DFT results

| compound | space group | system | functional | remark | result |
|---|---|---|---|---|---|
| Ag₂CaGe | Fm3̄m | - | vdW-DF-C09 | - | heat of formation -0.27 eV atom⁻¹ |
| YNaSn₂S₄ | P2/m | - | r2SCAN | - | volume per atom 23.6 Å3/atom |
| Zr₃Ga₃Al₂ | Pmmm | +1.5% biaxial strain in the (100) plane | r2SCAN-L | - | density of states within about 0.2 eV of the Fermi energy 0.489 states/eV per atom; strain energy per atom 3.326 meV/atom; mean in-plane normal stress in the tension-positive convention 2.282 GPa |
| CaInAsSe | R3m | - | r2SCAN | - | volume per atom 31.9 Å3/atom |
| L12 PtNi₃ | - | -1% biaxial strain in the (111) plane | PBEsol+DMFT | - | largest persistent d-electron local moment in the paramagnet 0.295 μB; largest instantaneous d-shell moment m_inst 1.050 μB; quasiparticle mass renormalization 1.898 |
| C5H5ClIN | P21/m | -0.75% uniaxial strain along [001] | r2SCANh | - | theoretical energy gap 3.01 eV |
| WAu7 | I4/mmm | - | EAM (force field) | doubtful: it relaxed to a cell whose proportions differ from the given one's by over 8%; without LO-TO splitting | maximum zone-center phonon frequency (no LO-TO splitting) 129 1/cm |
| ordered Sc₀.₂₅Al₀.₇₅N | R3m | - | r2SCAN | - | C33 419.1 GPa; C44 21.84 GPa; Voigt-Reuss-Hill Poisson ratio ν_VRH 0.352 |